Simulation summary

Sc5P4Se (space group Immm) was studied in r2SCAN, where its atomic volume equals 19.1 Å³ per atom.

the Mn-Ni compound Mn7Ni3 (space group C2/m) was studied in HSE06 (remark: not the ground state; doubtful: it includes the strain energy of another functional's geometry), where its formation energy per atom equals 0.72 eV/atom.

the V-Pt compound V4Pt (space group Fmmm) (at 12 GPa) was studied in r2SCAN+rVV10, where its atomic volume equals 12.9 Å³ per atom.

Within r2SCAN, the Hf-Zr-Cu-Ga compound HfZrCu2Ga2 (space group P-6m2) (-0.5% uniaxial strain along [0001]) is found to have an atomic volume of 16.2 Å³ per atom.

alpha-cristobalite germania (space group P4_12_12) was studied in mBJ, where its hole effective mass (harmonic mean over directions) equals 3.617 m₀.

Within HSE06+BSE, NiN4H6O4 (space group C2/m) (at 6 GPa) is found to have a 50th-percentile optical transition energy of 7.866 eV.

the La-Co-Zn compound LaCoZn3 (space group Pm-3m) (at 15 GPa) was studied in LDA (remark: doubtful), where its maximum local spin moment equals 0.000 μ_B.

omega-phase titanium (+0.5% uniaxial strain along [0001]) was studied in HSE12s (remark: doubtful: the average over energy may be far from the value at the Fermi level itself, and can even change the other way), where its DOS within ~0.2 eV of E_F equals 0.497 states/eV per atom.

Within HSE06, the potassium phosphide KP6 (space group Pm-3m) (remark: without LO-TO splitting) is found to have a highest-frequency Γ mode without LO–TO splitting of 681 cm^-1.

In5Te6 (space group C2/m) (-3% biaxial strain in the (010) plane) was studied in r2SCAN, where its unit-cell edge length a equals 7.261 Å, its unit-cell parameter b equals 13.28 Å, its c-axis length equals 7.281 Å, its density equals 6.729 g/cm^3, its mean nearest-neighbour distance equals 2.975 Å and its shortest bond length from Te to its first coordination sphere equals 2.974 Å.

tetragonal CHN (space group I4mm) (at 1.5 GPa) was studied in LDA, where its calculated direct band gap equals 5.595 eV.

SbGaO3 (space group R3m) was studied in HSE06, where its density equals 6.256 g/cm^3, its mean nearest-neighbour distance equals 1.919 Å, its unit-cell edge length a equals 5.567 Å, its c-axis length equals 7.104 Å and its ⟨d_NN⟩ (Ga site, 6-fold coordination) equals 2.032 Å.